{"formula": "RbTl2I3", "sg": "P-3m1", "case": "(10-11) surface", "xc": "r2SCAN", "surface energy [J/m2]": 0.14}
{"formula": "Au3Ti6N4(0001) surface", "sg": "P3m1", "xc": "r2SCAN", "remark": "on the second side of (0001), next to Au", "dissociation barrier of adsorbed H2O (r2SCAN) [eV]": 1.74, "E_a(H2O(g) dissociative adsorption, r2SCAN) [eV]": 1.50, "TS energy for H2O bond scission calculated with the r2SCAN meta-GGA [eV]": 1.50}
{"formula": "Li4Pt7As6(321) surface", "sg": "Im-3m", "xc": "r2SCAN", "surface energy [J/m2]": 0.90}
{"formula": "ZrTi11O24(001) surface", "sg": "Cm", "case": "on: cation", "xc": "r2SCAN", "E_ad of H2O on a metal(loid) cation [eV]": -0.73, "E_ad of NH3 on a metal(loid) cation [eV]": -0.91, "adsorption energy difference (H2O minus NH3) at a metal or metalloid cation site [eV]": 0.18}
{"formula": "1T-zirconium disulfide", "sg": "P-3m1", "xc": "r²SCAN+D4", "formation energy from the elements [eV/atom]": -1.80, "experimental value": "formation enthalpy -577.4 kJ/mol (hexagonal, 298 K)"}
{"formula": "Zr2W3Re", "sg": "Pmma", "xc": "r2SCAN", "ρ [g/cm3]": 13.97, "ΔE vs. competing phases [meV/atom]": 8, "energy of cohesion [eV/atom]": 7.36, "total density of states (TDOS) at E_F [per eV per atom]": 0.43}
{"formula": "Nd8Y4Mg4O20BrCl3", "sg": "P1", "xc": "r²SCAN+rVV10", "remark": "4f moments left out", "magnetization M [Bohr magnetons per atom]": 0.00}
{"formula": "GdSc22CrTe12S24(021) surface", "sg": "Pmm2", "xc": "r²SCAN+rVV10", "surface energy [J/m2]": 0.53}
{"formula": "Ac2GaN3", "sg": "Pnma", "xc": "r²SCAN+rVV10", "bulk modulus [GPa]": 120}
{"formula": "NaBiF6", "sg": "R-3", "xc": "r2SCAN", "E_ST (electron) [eV]": 0.96, "energy of the self-trapped electron level below the conduction band edge [eV]": 2.29, "E_ST (electron localised on a metal or metalloid) [eV]": 0.96}
{"formula": "Fe2Pt3Al", "sg": "Pmmm", "xc": "r2SCAN", "largest site-resolved magnetic moment [μB]": 3.21, "magnetisation μ_0M [T]": 0.96, "magnitude of the spin polarisation of the Fermi-level density of states [%]": 39, "energy by which FM order is favored over the best competing order [meV per magnetic atom]": 23}
{"formula": "ScReC2", "sg": "P63/mmc", "xc": "r2SCAN", "magnetization M [Bohr magnetons per atom]": 0.00}
{"formula": "Ta2NbCo3Si3(100) surface", "sg": "Imm2", "case": "nonmagnetic calculation", "xc": "r2SCAN", "E_vac − E_VBM [eV]": 4.37}
{"formula": "BaAl2Si2O8", "sg": "P-3", "xc": "r2SCAN", "STH binding energy [eV]": 1.30, "depth of the hole polaron level [eV]": 3.00}
{"formula": "Ca8PbCu7F32", "sg": "P1", "xc": "r²SCAN+U", "remark": "the magnetic order is undecided", "magnetization M [Bohr magnetons per atom]": 0.06}
{"formula": "PdPtS2", "sg": "P4_2/m", "xc": "r²SCAN+rVV10", "mean atomic volume [Å³/atom]": 17.1}